Relaxed structures from a DFT study of interstitial B at the C core of the 90° Shockley partial in SiC (F-43m)

They can include metastable forms and reference structures, such as a clean host or a free molecule. Learned potentials proposed many of the starting structures, and made any amorphous part.

The defect in the dipole's cell (BC288Si288, net moment 1 μB), relaxed in r2SCAN:
577
Lattice="15.0888 -15.1411 0.0158 16.9147 15.1411 -0.0209 0 0 12.3218" pbc="T T T"
C 15.72 -12.927 0.017
Si 17.467 -12.284 0.017
C 12.056 -10.422 0.016
C 17.398 -10.397 0.011
Si 13.839 -9.781 0.015
C 8.443 -7.889 0.018
C 13.822 -7.886 0.01
Si 15.606 -7.256 0.009
Si 10.24 -7.246 0.006
C 15.637 -5.365 0.007
C 20.911 -5.388 0.004
Si 22.678 -4.794 0.014
Si 6.604 -4.698 0.013
Si 12.085 -4.718 0.004
Si 17.423 -4.735 0.004
C 22.699 -2.929 0.015
C 6.53 -2.806 0.01
C 12.185 -2.826 0.003
C 17.52 -2.846 0.001
Si 2.89 -2.196 0.015
Si 14.019 -2.198 0.004
C 2.638 -0.308 0.038
C 14.273 -0.314 0.005
Si 0.839 0.322 0.01
Si 6.059 0.363 0.021
C 27.273 2.142 0.012
C 16.265 2.212 -0.001
Si 18.066 2.844 -0.006
Si 23.525 2.782 0.012
Si 29.053 2.821 0.004
Si 12.817 2.902 0
C 18.148 4.735 0
C 23.54 4.695 0.005
C 12.865 4.768 0.002
Si 25.35 5.323 0.002
Si 14.627 5.38 0
Si 19.945 5.356 0
C 9.341 7.251 -0.007
C 14.639 7.257 0
C 19.966 7.254 0
Si 11.111 7.848 0.002
Si 16.403 7.889 -0.002
Si 21.756 7.886 0.003
C 11.097 9.704 0.011
C 16.372 9.775 -0.005
C 21.735 9.787 -0.003
Si 12.842 10.351 -0.009
Si 18.137 10.409 -0.006
C 18.047 12.297 -0.011
Si 24.445 -2.34 0.095
Si 10.904 0.505 0.141
C 24.631 -0.507 0.356
Si 8.81 0.51 1.171
C 20.036 -10.361 1.533
C 16.491 -7.884 1.549
C 21.78 -7.871 1.536
Si 23.55 -7.277 1.547
Si 18.261 -7.248 1.545
C 18.284 -5.368 1.545
C 7.55 -5.303 1.549
Si 9.366 -4.665 1.511
Si 14.764 -4.731 1.548
Si 20.056 -4.749 1.544
C 20.121 -2.868 1.543
C 14.864 -2.838 1.55
C 9.407 -2.735 1.452
Si 21.883 -2.26 1.547
Si 11.329 -2.153 1.529
Si 16.678 -2.205 1.542
C 21.977 -0.364 1.518
C 16.906 -0.319 1.529
Si 18.726 0.311 1.502
Si 30.233 0.309 1.531
C 3.269 2.231 1.539
C 13.639 2.221 1.541
C 18.945 2.198 1.528
C 8.447 2.325 1.47
Si 20.778 2.807 1.527
Si 4.988 2.909 1.52
Si 15.415 2.851 1.541
Si 10.197 2.952 1.526
C 26.242 4.647 1.543
C 15.491 4.738 1.54
C 20.84 4.71 1.537
C 10.219 4.802 1.537
Si 6.701 5.411 1.509
Si 11.989 5.386 1.541
Si 17.271 5.369 1.539
C 11.992 7.249 1.547
C 22.666 7.25 1.545
C 17.292 7.26 1.539
Si 13.753 7.874 1.541
Si 19.072 7.891 1.539
C 13.726 9.75 1.54
C 19.047 9.787 1.537
Si 15.476 10.396 1.536
Si 20.827 10.43 1.537
C 15.396 12.282 1.528
Si 17.135 12.93 1.529
C 16.934 14.821 1.526
C 13.069 -12.938 1.558
Si 14.829 -12.295 1.559
C 14.745 -10.406 1.554
Si 11.133 -9.813 1.557
Si 16.511 -9.77 1.552
C 11.128 -7.894 1.55
Si 12.928 -7.257 1.551
Si 7.545 -7.237 1.559
C 12.96 -5.356 1.55
C 23.55 -5.422 1.551
Si 25.318 -4.843 1.575
C 25.32 -3.006 1.599
C 3.836 -2.814 1.56
Si 27.065 -2.364 1.563
Si 5.619 -2.145 1.572
C 27.03 -0.478 1.555
C 5.35 -0.256 1.618
C 11.744 -0.3 1.59
Si 3.497 0.345 1.57
Si 13.484 0.329 1.56
C 24.327 2.129 1.586
Si 26.281 2.7 1.554
Si 22.649 5.328 1.555
B 25.553 -0.466 1.659
Si 23.667 0.313 1.656
C 9.086 -0.277 2.894
Si 8.598 -2.105 3.024
C 24.602 -0.492 3.017
Si 7.58 2.955 3.018
C 7.582 4.81 3.043
C 15.728 -12.925 3.1
Si 17.476 -12.282 3.1
C 12.062 -10.419 3.096
C 17.403 -10.397 3.091
Si 13.843 -9.779 3.093
Si 19.157 -9.752 3.083
C 8.441 -7.894 3.096
C 13.824 -7.886 3.09
C 19.139 -7.876 3.084
Si 15.607 -7.255 3.088
Si 20.904 -7.255 3.079
Si 10.234 -7.238 3.086
C 15.638 -5.366 3.087
C 20.916 -5.389 3.082
C 10.253 -5.308 3.073
Si 22.683 -4.795 3.085
Si 12.074 -4.707 3.089
Si 17.422 -4.735 3.086
Si 6.654 -4.642 3.096
C 22.71 -2.936 3.08
C 27.901 -2.924 3.118
C 12.154 -2.808 3.098
C 17.514 -2.849 3.085
C 6.651 -2.672 3.095
Si 24.45 -2.339 3.119
Si 2.883 -2.198 3.095
Si 14.008 -2.192 3.092
Si 19.3 -2.223 3.086
C 2.648 -0.306 3.096
C 14.273 -0.308 3.113
C 19.473 -0.334 3.08
C 29.465 -0.334 3.096
Si 0.854 0.323 3.087
Si 10.856 0.348 3.092
Si 16.075 0.323 3.087
Si 21.263 0.295 3.073
Si 27.68 0.268 3.096
C 11.01 2.24 3.06
C 16.272 2.212 3.078
C 21.637 2.167 3.098
C 27.287 2.15 3.08
C 5.826 2.356 3.073
Si 18.073 2.841 3.074
Si 23.52 2.755 3.149
Si 29.062 2.829 3.074
Si 12.784 2.857 3.075
C 12.844 4.739 3.08
C 18.153 4.735 3.076
C 23.541 4.677 3.115
Si 25.35 5.316 3.086
Si 9.344 5.41 3.071
Si 14.617 5.364 3.08
Si 19.951 5.359 3.079
C 14.632 7.245 3.081
C 9.342 7.265 3.077
C 19.976 7.264 3.078
Si 11.112 7.859 3.091
Si 16.399 7.883 3.079
Si 21.771 7.902 3.083
C 11.102 9.715 3.105
C 16.369 9.77 3.078
C 21.766 9.826 3.077
Si 12.852 10.349 3.095
Si 18.134 10.407 3.077
C 18.043 12.296 3.073
Si 14.524 12.913 3.081
Si 6.021 0.506 3.22
Si 8.109 0.515 4.254
C 13.065 -12.935 4.645
Si 14.828 -12.294 4.642
C 14.744 -10.405 4.635
C 20.035 -10.356 4.633
Si 11.151 -9.788 4.635
Si 16.512 -9.77 4.632
C 11.137 -7.88 4.626
C 16.491 -7.884 4.629
C 21.783 -7.867 4.619
Si 12.933 -7.252 4.628
Si 23.551 -7.265 4.629
Si 7.543 -7.24 4.637
Si 18.26 -7.25 4.624
C 12.964 -5.355 4.625
C 18.283 -5.373 4.625
C 23.551 -5.404 4.632
C 7.549 -5.308 4.634
Si 20.057 -4.759 4.624
Si 9.362 -4.668 4.625
Si 14.766 -4.732 4.626
C 20.124 -2.891 4.624
C 3.819 -2.833 4.63
C 14.867 -2.843 4.627
C 9.399 -2.738 4.621
Si 21.903 -2.303 4.626
Si 27.006 -2.268 4.635
Si 16.673 -2.206 4.625
Si 5.584 -2.146 4.633
C 21.925 -0.471 4.59
C 26.883 -0.38 4.599
C 16.89 -0.319 4.628
Si 13.418 0.34 4.649
Si 18.678 0.318 4.623
Si 30.252 0.314 4.635
C 3.263 2.232 4.63
C 13.627 2.222 4.621
C 18.927 2.206 4.621
C 8.439 2.326 4.552
Si 15.412 2.847 4.617
Si 20.754 2.826 4.626
Si 26.354 2.787 4.634
Si 4.985 2.915 4.625
Si 10.193 2.908 4.598
C 15.489 4.735 4.619
C 20.83 4.723 4.624
C 26.278 4.695 4.622
C 10.216 4.774 4.606
Si 22.643 5.333 4.639
Si 6.703 5.411 4.594
Si 11.983 5.376 4.621
Si 17.271 5.366 4.618
C 11.99 7.243 4.628
C 17.29 7.256 4.619
C 22.663 7.252 4.626
Si 13.754 7.865 4.625
Si 19.071 7.886 4.619
C 13.732 9.736 4.63
C 19.043 9.779 4.616
Si 15.479 10.392 4.623
Si 20.821 10.42 4.616
C 15.403 12.279 4.624
Si 17.142 12.931 4.621
C 16.96 14.824 4.623
Si 25.308 -4.798 4.656
C 25.291 -2.931 4.677
Si 11.286 -2.155 4.653
C 5.176 -0.283 4.687
C 11.56 -0.269 4.697
Si 25.09 0.225 4.719
Si 3.436 0.337 4.657
C 24.551 2.097 4.674
C 7.831 -0.284 5.962
Si 8.321 -2.139 6.096
Si 21.34 0.292 6.139
Si 27.611 0.268 6.134
C 5.879 2.26 6.149
Si 7.59 2.941 6.104
C 7.581 4.798 6.128
Si 9.345 5.396 6.144
C 9.342 7.253 6.15
C 15.726 -12.925 6.186
Si 17.471 -12.281 6.182
C 12.059 -10.415 6.178
C 17.402 -10.393 6.173
Si 13.841 -9.777 6.176
Si 19.153 -9.737 6.166
C 8.44 -7.892 6.177
C 13.823 -7.883 6.171
C 19.139 -7.864 6.165
Si 15.607 -7.254 6.169
Si 10.238 -7.247 6.167
Si 20.908 -7.248 6.161
C 15.637 -5.364 6.168
C 20.927 -5.375 6.164
C 10.267 -5.334 6.153
Si 22.701 -4.779 6.175
Si 6.604 -4.699 6.174
Si 12.083 -4.719 6.165
Si 17.422 -4.734 6.165
C 22.754 -2.897 6.177
C 27.867 -2.92 6.173
C 6.531 -2.806 6.171
C 12.182 -2.826 6.164
C 17.515 -2.847 6.165
Si 2.893 -2.196 6.183
Si 14.015 -2.199 6.166
Si 19.305 -2.219 6.159
C 2.649 -0.308 6.211
C 14.267 -0.315 6.168
C 19.508 -0.33 6.152
C 29.409 -0.338 6.167
Si 0.854 0.324 6.194
Si 16.058 0.324 6.161
Si 6.06 0.363 6.182
C 16.262 2.212 6.161
C 21.648 2.169 6.15
C 27.281 2.158 6.177
C 11.066 2.35 6.154
Si 23.532 2.72 6.19
Si 18.063 2.846 6.16
Si 29.058 2.831 6.168
Si 12.818 2.902 6.16
C 18.146 4.736 6.161
C 23.546 4.659 6.17
C 12.865 4.768 6.162
Si 25.348 5.317 6.163
Si 14.628 5.378 6.162
Si 19.943 5.358 6.164
C 14.64 7.254 6.165
C 19.966 7.254 6.162
Si 11.106 7.863 6.167
Si 16.405 7.887 6.161
Si 21.757 7.884 6.164
C 11.085 9.73 6.184
C 16.375 9.771 6.162
C 21.735 9.786 6.158
Si 12.839 10.356 6.163
Si 18.139 10.407 6.159
C 18.052 12.295 6.16
Si 14.495 12.908 6.16
Si 24.524 -2.32 6.284
Si 10.904 0.504 6.3
C 25.021 -0.511 6.656
Si 8.81 0.51 7.331
C 26.58 -0.495 7.482
C 9.407 -2.735 7.613
C 22.115 -0.379 7.648
C 8.447 2.324 7.629
C 13.065 -12.936 7.723
Si 14.826 -12.294 7.723
C 14.743 -10.405 7.716
C 20.035 -10.363 7.694
Si 11.131 -9.809 7.717
Si 16.51 -9.769 7.713
C 11.128 -7.891 7.711
C 16.491 -7.883 7.709
C 21.777 -7.878 7.697
Si 12.927 -7.257 7.712
Si 23.547 -7.289 7.705
Si 7.544 -7.239 7.719
Si 18.261 -7.248 7.706
C 12.959 -5.355 7.711
C 18.286 -5.367 7.704
C 23.542 -5.443 7.709
C 7.55 -5.304 7.71
Si 20.061 -4.751 7.703
Si 9.365 -4.665 7.672
Si 14.762 -4.731 7.709
C 20.133 -2.868 7.697
C 3.839 -2.815 7.723
C 14.86 -2.839 7.712
Si 21.907 -2.268 7.701
Si 26.963 -2.326 7.706
Si 11.327 -2.153 7.69
Si 16.671 -2.204 7.705
Si 5.621 -2.145 7.734
C 16.881 -0.317 7.705
Si 3.505 0.345 7.737
Si 13.479 0.329 7.723
Si 18.687 0.319 7.693
Si 30.204 0.311 7.703
C 3.271 2.231 7.703
C 13.637 2.22 7.702
C 18.934 2.206 7.698
Si 26.27 2.718 7.709
Si 20.772 2.82 7.702
Si 4.99 2.908 7.682
Si 15.413 2.852 7.703
Si 10.197 2.952 7.685
C 15.491 4.737 7.702
C 20.836 4.718 7.704
C 26.242 4.658 7.701
C 10.219 4.801 7.696
Si 22.651 5.318 7.714
Si 6.699 5.407 7.669
Si 11.988 5.387 7.7
Si 17.27 5.37 7.701
C 22.667 7.245 7.703
C 11.989 7.251 7.706
C 17.293 7.259 7.701
Si 13.751 7.875 7.704
Si 19.073 7.891 7.701
C 13.721 9.75 7.707
C 19.049 9.786 7.7
Si 15.472 10.394 7.701
Si 20.829 10.429 7.698
C 15.387 12.278 7.698
Si 17.127 12.929 7.697
C 16.916 14.821 7.7
Si 25.293 -4.835 7.765
C 25.262 -2.996 7.834
C 5.356 -0.256 7.782
C 11.741 -0.301 7.752
C 24.374 2.095 7.78
Si 23.891 0.225 7.94
C 9.085 -0.277 9.055
Si 19.153 -9.758 9.245
C 19.131 -7.886 9.245
Si 15.605 -7.257 9.248
Si 20.894 -7.271 9.24
Si 10.234 -7.237 9.248
C 15.638 -5.367 9.247
C 20.898 -5.415 9.242
C 10.253 -5.307 9.235
Si 22.664 -4.845 9.242
Si 17.423 -4.735 9.244
C 22.665 -3.021 9.232
C 17.518 -2.848 9.241
Si 19.306 -2.221 9.236
Si 8.599 -2.106 9.185
C 19.513 -0.332 9.225
C 29.292 -0.338 9.193
Si 0.849 0.324 9.245
Si 21.316 0.268 9.182
Si 27.405 0.26 9.153
C 11.009 2.24 9.221
C 16.267 2.214 9.242
C 27.246 2.157 9.229
C 5.827 2.355 9.234
Si 18.066 2.849 9.238
Si 29.039 2.815 9.23
Si 12.783 2.857 9.236
Si 7.58 2.952 9.179
C 12.844 4.737 9.239
C 18.151 4.74 9.24
C 7.581 4.806 9.204
Si 25.35 5.32 9.246
Si 9.343 5.404 9.232
Si 14.616 5.364 9.24
Si 19.948 5.364 9.241
C 14.632 7.245 9.241
C 9.339 7.257 9.238
C 19.976 7.267 9.24
Si 16.4 7.882 9.24
Si 21.772 7.903 9.24
C 16.37 9.768 9.238
C 21.767 9.826 9.236
Si 12.829 10.363 9.248
Si 18.134 10.405 9.237
C 18.043 12.293 9.232
Si 14.473 12.916 9.224
C 15.727 -12.926 9.26
Si 17.474 -12.284 9.261
C 12.052 -10.426 9.255
C 17.399 -10.4 9.252
Si 13.836 -9.784 9.254
C 8.441 -7.891 9.258
C 13.821 -7.889 9.25
Si 12.074 -4.707 9.251
Si 6.655 -4.642 9.256
C 27.847 -2.896 9.261
C 12.153 -2.808 9.26
C 6.652 -2.673 9.257
Si 2.883 -2.199 9.255
Si 14.006 -2.192 9.255
C 2.646 -0.307 9.257
C 14.265 -0.308 9.279
Si 10.854 0.348 9.254
Si 16.063 0.326 9.257
C 21.642 2.158 9.252
Si 23.524 2.75 9.315
C 23.541 4.676 9.274
Si 11.109 7.851 9.252
C 11.092 9.704 9.272
Si 24.348 -2.345 9.376
Si 6.024 0.505 9.383
C 23.842 -0.511 9.778
Si 8.11 0.514 10.417
C 22.284 -0.509 10.551
Si 30.183 0.309 10.743
C 8.439 2.325 10.714
C 13.048 -12.94 10.792
Si 14.817 -12.301 10.797
C 14.738 -10.41 10.795
C 20.032 -10.361 10.794
Si 11.149 -9.788 10.795
Si 16.506 -9.774 10.792
C 11.138 -7.879 10.788
C 16.486 -7.887 10.789
C 21.777 -7.877 10.781
Si 12.933 -7.252 10.789
Si 18.256 -7.254 10.785
Si 23.546 -7.279 10.793
Si 7.543 -7.237 10.798
C 12.966 -5.355 10.786
C 18.279 -5.375 10.785
C 23.538 -5.425 10.798
C 7.55 -5.306 10.796
Si 20.051 -4.767 10.781
Si 25.297 -4.823 10.821
Si 9.363 -4.667 10.787
Si 14.767 -4.732 10.787
C 20.118 -2.892 10.776
C 3.819 -2.834 10.789
C 14.87 -2.843 10.786
C 9.399 -2.738 10.783
Si 21.891 -2.334 10.756
Si 26.952 -2.268 10.793
Si 11.285 -2.155 10.815
Si 16.679 -2.205 10.782
Si 5.584 -2.146 10.793
C 26.733 -0.378 10.75
C 5.176 -0.284 10.847
C 16.905 -0.318 10.782
Si 3.436 0.336 10.814
Si 13.414 0.341 10.813
Si 18.7 0.317 10.76
C 3.262 2.23 10.79
C 13.625 2.223 10.783
C 18.929 2.207 10.776
Si 15.41 2.85 10.78
Si 20.756 2.824 10.771
Si 26.337 2.794 10.797
Si 4.984 2.913 10.785
Si 10.192 2.907 10.76
C 15.488 4.737 10.781
C 20.831 4.724 10.782
C 26.279 4.702 10.784
C 10.215 4.773 10.768
Si 22.641 5.345 10.793
Si 6.7 5.404 10.755
Si 11.984 5.371 10.781
Si 17.269 5.368 10.78
C 11.992 7.234 10.785
C 17.29 7.257 10.78
C 22.662 7.26 10.784
Si 13.752 7.868 10.78
Si 19.071 7.887 10.78
C 13.726 9.743 10.777
C 19.044 9.779 10.776
Si 15.474 10.396 10.774
Si 20.822 10.419 10.776
C 15.39 12.284 10.762
Si 17.129 12.931 10.766
C 16.917 14.824 10.752
C 25.262 -2.968 10.859
C 11.558 -0.268 10.86
C 24.547 2.142 10.862
Si 24.937 0.248 11.028
C 7.831 -0.284 12.124
Si 21.437 0.265 12.191
Si 19.149 -9.741 12.326
C 19.134 -7.87 12.326
Si 20.901 -7.255 12.321
C 10.269 -5.333 12.315
C 27.877 -2.916 12.311
Si 19.313 -2.222 12.31
Si 8.321 -2.139 12.258
C 19.578 -0.338 12.255
C 29.414 -0.337 12.295
Si 16.068 0.324 12.315
Si 27.614 0.253 12.279
C 21.667 2.161 12.284
C 5.878 2.259 12.31
C 11.066 2.35 12.316
Si 7.589 2.94 12.266
C 7.58 4.796 12.29
Si 9.344 5.394 12.308
Si 14.504 12.912 12.301
